crystal; symmetry; theory; formation energy per atom [eV atom⁻¹]
In4GeSb2Se; I-42m; HSE; -0.2
Zn5In2; R-3m; PET-OMAD-S (machine-learned potential); 0.1